PBEsol gives intermetallic RuIr₄ (R3̄m, #166) (remark: without LO-TO splitting) a highest-frequency Γ mode without LO–TO splitting of 226 cm⁻¹.
HSE06+D3 gives CaClI (C2/m, #12) (+3% [001] uniaxial strain) (remark: without LO-TO splitting) a highest-frequency Γ mode without LO–TO splitting of 234 cm⁻¹.
PBEsol predicts that intermetallic Hf₄IrAu (P4/mmm, #123) (+3% [001] uniaxial strain) (remark: without LO-TO splitting) has a highest-frequency Γ mode without LO–TO splitting of 174 cm⁻¹.
HSE06 predicts that intermetallic Sc₂Ir₃Zn (P3̄m1, #164) (remark: without LO-TO splitting) has a highest-frequency Γ mode without LO–TO splitting of 296 cm⁻¹.
PET-MAD-S 1.6+D3(BJ) (machine-learned potential) gives NaZnCl3 (Cmc21) (remark: without LO-TO splitting) a highest-frequency Γ mode without LO–TO splitting of 330 cm⁻¹.
PBEsol gives CuAl₃As₂Se₂ (P4̄m2, #115) (remark: without LO-TO splitting) a highest-frequency Γ mode without LO–TO splitting of 394 cm⁻¹.
PBEsol predicts that ordered CdS₀.₂₅Se₀.₇₅ (R3m, #160) (under biaxial strain of +2% in the (0001) plane, other dimensions fixed) (remark: without LO-TO splitting) has a highest-frequency Γ mode without LO–TO splitting of 260 cm⁻¹.
HISS gives ZrTa₂C (zirconium tantalum carbide) (Cmmm, #65) (-1% equibiaxial strain in (001)) (remark: without LO-TO splitting) a highest-frequency Γ mode without LO–TO splitting of 777 cm⁻¹.